Simulation summary

Formula  Case  Theory  Remark  Infrared intensity (per cell, summed over both in-plane directions) [km/mol]
GaN(10$\bar{1}$0) (bare)  band of the antisymmetric C-H stretch of CH3 bonded to Si (the 3rd highest in wavenumber of 3 such; 2 modes per cell) at the reacting site after the step SiMe3(NMe2) → SiMe3* + NMe2*, 1.0 nm² supercell  GGA-PBEsol  not checked against measurements; the product may have lower forms; rough, from few k-points  17